{"formula": "pristine Cu(111) compared with an amorphous Si3N4 surface carrying 4.3 NH2 and 4.3 NH groups per nm²", "case": "initial uptake of Si(NCO)4 with no inhibitor, gas-phase precursor at a pressure of 10 Pa", "xc": "transition-state theory on r2SCAN+rVV10 (no better than guessing on published processes)", "remark": "this method missed its lab check on sticking probabilities; first steps on ideal surfaces, not a film's selectivity; one patch of a glass that a learned potential made; the slab has a lower form; this approach missed its lab check on selectivity; uptake on Cu(111) may be too high", "lg of the substrate-to-substrate uptake rate ratio, Cu(111) divided by Si3N4, T = 150 °C": -7.3, "lg of the substrate-to-substrate uptake rate ratio, Cu(111) divided by Si3N4, T = 250 °C": -5.7}